Computed values

Task: estimate the r2SCAN meta-GGA result for an Y_Dy center in cubic Dy2O3 (on the 8a site with 6 O neighbours at a mean 2.28 Å).
Answer: yttrium Bader net charge at a total defect charge of 0 2.22 e

Q: What does HSE06 on r²SCAN geometries give for an O atom (bonded to 2 Ga and 1 Zn; 3.49 Å from the defect) at interstitial H (charge -1; as H on metal; nearest metals Ga at 1.6 Å, Ga at 2.5 Å, Zn at 2.8 Å, Zn at 2.9 Å and Zn at 3.4 Å) in amorphous 1:3:2 indium-gallium-zinc oxide (remark: such values missed their lab check; a learned potential made the glass; usually not the lowest form at this charge; includes a lasting rearrangement of the glass)?
A: The C_Q (e²qQ/h) of ¹⁷O is -4.64 MHz.

Q: What does r²SCAN+rVV10 give for a MoS2/WS2/MoS2 sandwich structure in the AbA/BcB/CbC configuration (bottom/middle/top) (sites lettered from the bottom, anions in capitals, strained to a common lattice) (remark: not checked against measurements)?
A: The Γ-point valence band edge referenced to the upper vacuum level is -5.496 eV, the fraction of the VBM state localized on layer 1 from the bottom is 16 %, the fraction of the VBM state localized on layer 2 from the bottom is 66 %, the fraction of the VBM state localized on layer 3 from the bottom is 18 %, the E_CBM(K) − E_vac (top side) is -4.441 eV and the share of the CBM partial charge density in layer 1 from the bottom is 100 %.

Q: What does r²SCAN ΔSCF give for an O atom (of a hydroxyl; neighbours Ga at 1.87 Å (which has 4 O), Ga at 2.05 Å (5 O); H at 0.997 Å; 1.0 Å from the defect) at interstitial H (charge +1; as a hydroxyl; nearest metals Ga at 2.2 Å, Ga at 2.5 Å, Ga at 2.7 Å, In at 2.8 Å and Ga at 3.3 Å) in amorphous 2:2:1 indium-gallium-zinc oxide (remark: a learned potential made the glass; without the cell's charged background, about 0.2 eV higher per unit of positive charge)?
A: The O 1s core-level shift (CLS) from the mean O binding energy in the pristine film is 1.30 eV.

Task: estimate the r2SCAN meta-GGA result for substitutional gold on an tantalum site in a-Ru50Ta50 (mean over sites) (remark: not checked against measurements; a learned potential made the glass; only 2 sites gave a value; sites were chosen for an easy hop of the host's atom).
Answer: binding energy of the solute–V_Ta pair at neighbouring sites (positive = bound) 0.11 eV and migration barrier into a neighboring Ta vacancy 0.79 eV

Q: What does r²SCAN+rVV10 give for a short-circuited TiN(111)/Al0.67Sc0.33N(0001)/TiN(111) capacitor with a wurtzite film and Ti-terminated electrodes (6 cation planes thick, ordered alloy with zigzag chains of the rarer cation, rock-salt TiN strained to fit the film, abrupt single-domain model, planes counted from the interface that the polarization points away from) (remark: not checked against measurements; the electrode is strained by up to 5.6%)?
A: The polar cation–anion offset (out of plane, cation plane no. 1) is 0.64 Å, the polar cation–anion offset (out of plane, cation plane no. 2) is 0.54 Å, the polar cation–anion offset (out of plane, cation plane no. 3) is 0.55 Å, the polar cation–anion offset (out of plane, cation plane no. 4) is 0.55 Å, the polar cation–anion offset (out of plane, cation plane no. 5) is 0.54 Å and the polar cation–anion offset (out of plane, cation plane no. 6) is 0.57 Å.

Q: What does PBEsol ΔSCF on r²SCAN+rVV10 geometries give for a Cl atom (in CH3Cl3Ta; bonded to Ta; accepting an H bond from O; one of 3 alike) of the adsorbed product of the step O-TaCl4* + AlMe3 → O-TaMeCl3* + AlMe2Cl (earlier: TaCl5 binds at O-H and loses Cl as HCl) on silanol-terminated SiO2 (α-cristobalite, (101) face) with 4.9 single ≡Si–OH sites per nm² (coverage 0.61 per nm²) (remark: its lab check passed, but had no case like this; the product may have lower forms)?
A: The Cl 2p3/2 BE (vs. E_vac of the adsorbate-free surface, one-point calibration to experiment) is 204.97 eV.

Task: estimate the r2SCAN meta-GGA result for an O atom (bonded to 3 Ga; 2.40 Å from the defect) at interstitial H (charge -1; as H on metal; nearest metals Ga at 1.5 Å, Ga at 2.9 Å, Ga at 2.9 Å, Ga at 3.0 Å and Ga at 3.3 Å) in Ga2O3 in the amorphous phase (remark: not checked against measurements; a learned potential made the glass; usually not the lowest form at this charge; without the cell's charged background, about 0.2 eV higher per unit of positive charge; with the core hole its sign may differ).
Answer: O 1s binding energy shift without final-state effects, relative to the O average in the defect-free film -0.53 eV and change in the atom's initial-state O 1s binding energy on introducing the defect -0.20 eV

Task: estimate the PBEsol on HSE06 geometries result for an interstitial vanadium atom in diamond cubic Si (charge +2, spin 3/2, about Td symmetry, nucleus: Si with 4 Si at 2.35 to 2.36 Å, 6.09 Å from the atom with the most spin, mean of 24 alike).
Answer: net spin within the atom's Voronoi cell 0.006 electrons

Q: What does HSE06 (relaxed in HSE06) give for the self-trapped-hole peroxide state (q = +2) in a-In-Ga-Zn-O with In:Ga:Zn = 2:1:1 (on atoms within a few Å of an O site at the top of the valence band, originally bonded to Zn at 1.98 Å, In at 2.15 Å, In at 2.17 Å, In at 2.32 Å, Fermi level at the conduction band minimum, against the perfect film) (remark: a learned potential made the glass; not checked against measurements, and a related check on crystals missed; one site in one model)?
A: The E^f (q = +2) is 2.28 eV.

Q: What does DFT-LDA give for wurtzite ZnO co-doped with Na (4.17% of cation sites) and Sc (4.17% of cation sites) (stress-free, one quasi-random Zn44Na2Sc2O48 cell) (remark: not checked against measurements)?
A: The static dielectric tensor component ε11 = ε22 at constant strain (3 ∥ c) is 9.01 and the εzz (static, z ∥ c) at constant strain is 10.09.

Task: estimate the rev-vdW-DF2 result for a layer of adsorbed NH on Si/Ti-terminated C54-phase TiSi2(131) (lattice parameters a < b < c) (1.11 nm² cell).
Answer: work function at an adsorbate density of 7.2 nm⁻² 3.22 eV, q_Bader per adsorbate (average, 7.2 nm⁻²) -1.39 e, work function at an adsorbate density of 9.0 nm⁻² 2.80 eV and q_Bader per adsorbate (average, 9.0 nm⁻²) -1.44 e

Task: estimate the r²SCAN+rVV10//rev-vdW-DF2 result for the reaction TiF* → Ti* + F* on Al-terminated Al3Ti(110) (remark: the same calculation in rev-vdW-DF2 missed its lab check).
Answer: forward activation barrier from the adsorbed reactant 1.16 eV

Task: estimate the r2SCAN meta-GGA result for interstitial H at the intrinsic stacking fault on (111) in ZnTe (F-43m, no. 216) (charge +1) (remark: not checked against measurements).
Answer: minimum segregation energy over sites in the planar fault, for the side of the polar fault on which the defect has the lower energy, negative if bound to the fault -0.015 eV

Q: What does HSE06 hybrid DFT give for a Sc_Ca center in cubic CaF2?
A: The nearest-neighbour Sc–F distance, charge state +1 is 2.17 Å, the magnitude of the Sc displacement from its lattice site for defect charge +1 is 0.00 Å, the nearest-neighbour Sc–F distance, charge state 0 is 2.32 Å, the magnitude of the Sc displacement from its lattice site for defect charge 0 is 0.00 Å, the nearest-neighbour Sc–F distance, charge state -2 is 2.28 Å and the magnitude of the Sc displacement from its lattice site for defect charge -2 is 0.27 Å.

Q: What does r²SCAN-D4//PBE0-D3(BJ) give for the gas-phase reaction BiH2(NHtBu) → BiH2(NH2) + Me2C=CH2 (remark: not checked against measurements)?
A: The enthalpy change of the reaction at 298 K is 62.0 kJ/mol.